First-principles data

- RbScO2 (space group P63/mmc), -1% uniaxial strain along [1-100]: PBEsol ΔE vs. the undeformed cell 0.891 meV per atom, uniaxial stress (tension positive) -2.000 GPa